r2SCAN run on GeY₂ in Cmcm, #63 finished: D_calc = 5.30 g/cc, ΔE vs. competing phases = 63 meV/atom, cohesive energy = 4.80 eV/atom, density of states at the Fermi level = 0.48 per eV per atom
r2SCAN run on Ge₄NiRh₃Y₂ in P4̄m2, #115 finished: atomic volume = 17 A^3/atom
r2SCAN run on Hf₂O₅Zn in Cmcm, #63 finished: shear modulus = 59 GPa, tensile modulus = 157 GPa
r²SCAN+U run on MnNi₂O₄ in P1̄, #2 finished: E_form = -1.4 eV/atom
r²SCAN+rVV10 run on AuCs₂In₅Rb₆Tl₆ in R3̄, #148 finished: atomic volume = 40 A^3/atom
r²SCAN+rVV10 run on As₂Cr₂Mn in P4/nmm, #129 (remark: the magnetic order is undecided) finished: net spin moment = 0.0 μB/atom
r2SCAN run on Cr₃Ge₃NbTi₂ in Amm2, #38 finished: shear modulus = 90 GPa, tensile modulus = 222 GPa
r²SCAN+U+rVV10 run on CrSn2O6 in P21/c finished: E_form = -2.0 eV/atom